{"formula": "SmMn4Co8", "sg": "I4/mmm", "xc": "DFT (r2SCAN)", "bulk modulus B [GPa]": 127}